Computed values

Within transition-state theory on HSE06-D3(BJ)//r²SCAN+rVV10, the reaction O-H* + Ru(dmpd)2 → O-Ru(dmpd)* + Hdmpd (Ru(dmpd)2 = bis(2,4-dimethylpentadienyl)ruthenium) at a full inhibitor layer of bis(dimethylamino)dimethylsilane (bound by SiMe2(NMe2)2 + H* → SiC4H12N* + C2H7N; 2.1 per nm²), less one molecule per cell, on amorphous SiO2 with 4.1 OH/nm² (lateral cell area 1.45 nm², under 10 Pa of gas) (remark: not checked against measurements; one patch of a glass that a learned potential made; the reference layer relaxed to a lower form; the slab has a lower form; with estimated vibrations) is found to have a Arrhenius activation energy of the reaction from the adsorbed state (250 °C) of 1.37 eV, a log10 of the rate constant of the reaction from the adsorbed state in s⁻¹ (250 °C) of 0.6, a log10 of the reverse rate constant in s⁻¹ (250 °C) of 5.2, a Arrhenius activation energy of desorption of the gaseous product (250 °C) of 1.14 eV, a log10 of the rate constant of desorption of the gaseous product in s⁻¹ (250 °C) of 8.7 and a log10 of the reaction probability per collision (250 °C) of -11.1.
Within transition-state theory on r²SCAN+rVV10, the reaction N-H* + Si(nPr)(OMe)3 → N-Si(nPr)(OMe)2* + MeOH (Si(nPr)(OMe)3 = trimethoxy(propyl)silane) on amorphous Si3N4 with surface densities of 4.3 NH2 and 4.3 NH per nm² (lateral cell area 1.16 nm², under 10 Pa of gas) (remark: this method missed its lab check on sticking probabilities; its edge-sharing tetrahedra may be unusually reactive; one patch of a glass that a learned potential made; the slab has a lower form) is found to have a Arrhenius activation energy of the reaction from the adsorbed state (250 °C) of 1.30 eV, a log10 of the prefactor of the reaction from the adsorbed state in s⁻¹ (250 °C) of 10.9, a log10 of the rate constant of the reaction from the adsorbed state in s⁻¹ (250 °C) of -1.6, a log10 of the reverse rate constant in s⁻¹ (250 °C) of 0.0 and a log10 of the reaction probability per collision (250 °C) of -13.5.
Within transition-state theory on optB88-vdW//r²SCAN+rVV10, the reaction HfCp2Cl2 → C10H9Cl2Hf* + H* (by C-H scission; HfCp2Cl2 = dichlorobis(cyclopentadienyl)hafnium) at a full inhibitor layer of acetylacetone (enol) (bound by Hacac → C5H7O2* + ½ H2; 2.5 per nm²), less one molecule per cell, on bare Ru(0001) (1.57 nm² cell, gas at 10 Pa) (remark: not checked against measurements; with estimated vibrations) is found to have a Arrhenius activation energy of the reaction from the adsorbed state (250 °C) of 1.00 eV, a log10 of the rate constant of the reaction from the adsorbed state in s⁻¹ (250 °C) of 3.5, a log10 of the reverse rate constant in s⁻¹ (250 °C) of 10.1 and a log10 of the reaction probability per collision (250 °C) of -3.4.
The reaction Hf(NMe2)4 → HfC8H24N4(H)* (in which the surface's O-H bond parts, with what it took from the surface in brackets; Hf(NMe2)4 = tetrakis(dimethylamido)hafnium) at a full inhibitor layer of (dimethylamino)trimethylsilane (bound by SiMe3(NMe2) + H* → SiC3H9* + C2H7N; 2.5 per nm²) on amorphous HfO2 with 6.7 OH/nm² (lateral cell area 1.19 nm², under 10 Pa of gas) was studied in transition-state theory on HSE06-D3(BJ)//r²SCAN+rVV10 (remark: not checked against measurements; one patch of a glass that a learned potential made; with estimated vibrations), where its Arrhenius activation energy of the reaction from the adsorbed state (250 °C) equals 0.43 eV, its log10 of the rate constant of the reaction from the adsorbed state in s⁻¹ (250 °C) equals 6.7 and its log10 of the forward rate per site in s⁻¹, ignoring the reverse reaction (250 °C) equals -1.6.
The reaction HfCl4 → HfCl3* + Cl* at a full inhibitor layer of benzotriazole (bound by benzotriazole → C6H5N3*; 2.0 per nm²) on bare W(110) slab (lateral cell area 1.48 nm², under 10 Pa of gas) was studied in transition-state theory on r²SCAN+rVV10 (remark: not checked against measurements; with estimated vibrations), where its Arrhenius activation energy of the reaction from the adsorbed state (250 °C) equals 0.30 eV, its log10 of the prefactor of the reaction from the adsorbed state in s⁻¹ (250 °C) equals 13.1, its log10 of the rate constant of the reaction from the adsorbed state in s⁻¹ (250 °C) equals 10.2, its log10 of the reverse rate constant in s⁻¹ (250 °C) equals 5.0 and its log10 of the forward rate per site in s⁻¹, ignoring the reverse reaction (250 °C) equals 4.1.